r²SCAN predicts that Ag2CdGeS4 (space group Pna2_1, orthorhombic) has a density of 4.76 g/cm³, an energy above competing phases of -14 meV/atom and a cohesive energy of 3.26 eV/atom. In experiments on it, the density is 4.827 g/cm³ (orthorhombic, Pna2_1, X-ray density).